When MgAs4 (P41212) (at 600 K) is calculated with r2SCAN, the frequency below which heat is carried in 100 nm grains (50%) is 47 cm-1 and the frequency below which heat is carried in 100 nm grains (90%) is 84 cm-1. We ran r2SCAN on PdSr<sub>4</sub>O<sub>6</sub> (R-3c) (at 300 K) and found that its frequency below which heat is carried in 100 nm grains (50%) is 80 cm-1 and its frequency below which heat is carried in 100 nm grains (90%) is 219 cm-1. We ran r2SCAN+rVV10 on orthorhombic Ga<sub>2</sub>Se<sub>3</sub> (at 600 K) and found that its frequency below which heat is carried in 100 nm grains (50%) is 54 cm-1 and its frequency below which heat is carried in 100 nm grains (90%) is 102 cm-1. When SnZnSbAs (Cc) (at 600 K) is calculated with r2SCAN+rVV10, the frequency below which heat is carried in 100 nm grains (50%) is 46 cm-1 and the frequency below which heat is carried in 100 nm grains (90%) is 105 cm-1. When LaAs<sub>2</sub> (P2<sub>1</sub>/c) (at 300 K) is calculated with r2SCAN+rVV10, the frequency below which heat is carried in 100 nm grains (50%) is 63 cm-1 and the frequency below which heat is carried in 100 nm grains (90%) is 117 cm-1. When HfZrO4 (I41/a) (at 300 K) is calculated with r2SCAN, the frequency below which heat is carried in 100 nm grains (50%) is 205 cm-1 and the frequency below which heat is carried in 100 nm grains (90%) is 514 cm-1. We ran r2SCAN on Sc<sub>2</sub>Ba<sub>3</sub>H<sub>2</sub>O<sub>5</sub> (I4/mmm) (at 600 K) and found that its frequency below which heat is carried in 100 nm grains (50%) is 62 cm-1 and its frequency below which heat is carried in 100 nm grains (90%) is 331 cm-1. We ran r2SCAN on PdZnF<sub>6</sub> (R-3) (at 600 K) and found that its frequency below which heat is carried in 100 nm grains (50%) is 68 cm-1 and its frequency below which heat is carried in 100 nm grains (90%) is 148 cm-1. We ran r2SCAN+rVV10 on SnHfO<sub>3</sub> (R-3) (at 300 K) and found that its frequency below which heat is carried in 100 nm grains (50%) is 55 cm-1 and its frequency below which heat is carried in 100 nm grains (90%) is 131 cm-1. We ran r2SCAN on olivine-type Mg2SiS4 (Pnma) (at 600 K) and found that its frequency below which heat is carried in 100 nm grains (50%) is 78 cm-1 and its frequency below which heat is carried in 100 nm grains (90%) is 196 cm-1. We ran r2SCAN on Ga<sub>2</sub>BaSiS<sub>6</sub> (P1) (at 600 K) and found that its frequency below which heat is carried in 100 nm grains (50%) is 37 cm-1 and its frequency below which heat is carried in 100 nm grains (90%) is 217 cm-1. When CdCo2F6 (P-31m) (at 300 K) is calculated with r2SCAN+U, the frequency below which heat is carried in 100 nm grains (50%) is 68 cm-1 and the frequency below which heat is carried in 100 nm grains (90%) is 190 cm-1. We ran r2SCAN on Zn<sub>2</sub>GeSiN<sub>4</sub> (I-4) (at 300 K) and found that its frequency below which heat is carried in 100 nm grains (50%) is 114 cm-1 and its frequency below which heat is carried in 100 nm grains (90%) is 180 cm-1. We ran r2SCAN+rVV10 on GeP<sub>2</sub>Se<sub>6</sub> (R3) (at 300 K) and found that its frequency below which heat is carried in 100 nm grains (50%) is 40 cm-1 and its frequency below which heat is carried in 100 nm grains (90%) is 82 cm-1. We ran r2SCAN on double perovskite RuDySr<sub>2</sub>O<sub>6</sub> (at 600 K) and found that its frequency below which heat is carried in 100 nm grains (50%) is 63 cm-1 and its frequency below which heat is carried in 100 nm grains (90%) is 210 cm-1. When VCu<sub>3</sub>Te<sub>2</sub>Se<sub>2</sub> (Cmm2) (at 300 K) is calculated with r2SCAN, the frequency below which heat is carried in 100 nm grains (50%) is 45 cm-1 and the frequency below which heat is carried in 100 nm grains (90%) is 94 cm-1. When ZnCdSe<sub>2</sub> (P3m1) (at 300 K) is calculated with r2SCAN+rVV10, the frequency below which heat is carried in 100 nm grains (50%) is 49 cm-1 and the frequency below which heat is carried in 100 nm grains (90%) is 104 cm-1. When Ba2Zr3O8 (C2/m) (at 300 K) is calculated with r2SCAN, the frequency below which heat is carried in 100 nm grains (50%) is 62 cm-1 and the frequency below which heat is carried in 100 nm grains (90%) is 225 cm-1. When NiMg<sub>6</sub>O<sub>8</sub> (Fm-3m) (at 600 K) is calculated with r2SCAN+U, the frequency below which heat is carried in 100 nm grains (50%) is 165 cm-1 and the frequency below which heat is carried in 100 nm grains (90%) is 439 cm-1. When VMg<sub>5</sub>O<sub>6</sub> (C2/m) (at 300 K) is calculated with r2SCAN+U, the frequency below which heat is carried in 100 nm grains (50%) is 199 cm-1 and the frequency below which heat is carried in 100 nm grains (90%) is 357 cm-1. When VSe (P6<sub>3</sub>/mmc) (at 600 K) is calculated with r2SCAN, the frequency below which heat is carried in 100 nm grains (50%) is 115 cm-1 and the frequency below which heat is carried in 100 nm grains (90%) is 176 cm-1. When ZnCu<sub>2</sub>O<sub>4</sub> (R3m) (at 300 K) is calculated with r2SCAN, the frequency below which heat is carried in 100 nm grains (50%) is 89 cm-1 and the frequency below which heat is carried in 100 nm grains (90%) is 226 cm-1. We ran r2SCAN+rVV10 on BiYSe<sub>3</sub> (P2<sub>1</sub>/m) (at 300 K) and found that its frequency below which heat is carried in 100 nm grains (50%) is 38 cm-1 and its frequency below which heat is carried in 100 nm grains (90%) is 129 cm-1. We ran r2SCAN on BaSnSi3O9 (P-6c2) (at 300 K) and found that its frequency below which heat is carried in 100 nm grains (50%) is 81 cm-1 and its frequency below which heat is carried in 100 nm grains (90%) is 308 cm-1.